DFT results

formula & functional & result \\
\hline
Ag5SbS4 (010) (Cmc21) on a C (111) (Fd-3m) substrate & r2SCAN+rVV10 & shortest film–substrate distance 1.83 Å \\
P6/mmm YCu5(0001) on F-43m BeS(110) & r2SCAN+rVV10 & shortest film–substrate distance 2.19 Å; interface dipole potential -0.385 eV \\
ErMg (111) (Pm-3m) on an In6WO12 (0001) (R-3) substrate & r2SCAN+rVV10 & shortest film–substrate distance 2.07 Å; interface dipole potential -1.02 eV \\
ThN (111) (Fm-3m) on a PbO (100) (Pbcm) substrate & r2SCAN+rVV10 & shortest film–substrate distance 2.35 Å; interface dipole potential 0.951 eV \\
Fe (110) (Im-3m) on a MoO3 (100) (Pnma) substrate & r2SCAN+rVV10 & shortest film–substrate distance 1.94 Å; interface dipole potential -1.41 eV \\
Ca2V2O7 (101) (P-1) on an In2O3 (100) (Ia-3) substrate & r2SCAN+rVV10 & shortest film–substrate distance 1.75 Å \\
Im-3m Mo(111) on Cmc21 Ca3Ti2O7(100) & r2SCAN+rVV10 & shortest film–substrate distance 1.97 Å; interface dipole potential 2.37 eV \\
Im-3m Li(111) on P63/mmc CuS(0001) & r2SCAN+rVV10 & shortest film–substrate distance 2.25 Å \\
Au (111) (Fm-3m) on a MnPS3 (001) (C2/m) substrate, fit 2 & r2SCAN+rVV10 & shortest film–substrate distance 3.02 Å; interface dipole potential 0.760 eV \\
TiAl (001) (P4/mmm) on a Ba2ZrO4 (001) (I4/mmm) substrate & r2SCAN+rVV10 & shortest film–substrate distance 2.00 Å; interface dipole potential 4.44 eV \\
Fm-3m Pd(100) on P-3m1 La2O3(0001), fit 3 & r2SCAN+rVV10 & shortest film–substrate distance 2.04 Å; interface dipole potential 0.931 eV \\
BN (100) (F-43m) on a GaAs (100) (F-43m) substrate, fit 2 & r2SCAN+rVV10 & shortest film–substrate distance 1.87 Å; interface dipole potential 1.66 eV \\